{"formula": "ScAl₃", "sg": "Pm-3m", "case": "freestanding 0.78-nm-diameter nanowire oriented along the [110] direction, 16 atoms per repeat, as Al12Sc4, 300 K, current along the wire", "xc": "PBEsol on rescaled r2SCAN geometries", "remark": "not checked against measurements; functionals differ widely on its moments; its moments gain little, and may vanish with more k-points", "ballistic conductance [G₀]": 4.38, "ballistic conductance per unit area [×10¹⁵ S/m²]": 0.723, "ballistic conductance per area normalized to the bulk value": 1.25, "conductivity relative to bulk at the same constant relaxation time": 0.550}